| Compound | Symmetry | Functional | Bulk modulus B [GPa] |
|---|---|---|---|
| CaTiTa₂V₂Co₂Ru₃Sb₆ | #156 | DFT-PBEsol | 126 |
| ThZr₆Ni₇In₃PbBi₃ | #146 | r2SCAN+rVV10 | 121 |
| SrPo₄Te₃ | #221 | DFT-PBEsol | 49 |
| TlSmW2O8 | C2/c | r2SCAN+rVV10 | 112 |